formula, symmetry, theory, result
orthorhombic CdSnAsP, I212121, r2SCAN+rVV10, occupied As 4s band center relative to the valence band maximum -10.69 eV; number of 4p electrons per arsenic atom in filled states 4.0; occupied As 4p band center relative to the valence band maximum -2.50 eV; number of 3p electrons per phosphorus atom in filled states 4.1; occupied P 3p band center relative to the valence band maximum -2.73 eV
orthorhombic CsCu2TaSe4, Ama2, r2SCAN+rVV10, occupied Se 4p band center relative to the valence band maximum -2.87 eV